Calculated properties

* SiO2 (101) [I-42d]/tetragonal TeO2 (101) interface: r2SCAN+rVV10 with HSE06 band edges VBO (film relative to the substrate) -2.28 eV, CBO (film relative to the substrate) 1.42 eV
* orthorhombic ScAlN2 (010) [wurtzite (10-10)]/HfO2 (001) [Pbca] interface: r2SCAN+rVV10 with HSE06 band edges VBO (film relative to the substrate) 2.62 eV, CBO (film relative to the substrate) 0.82 eV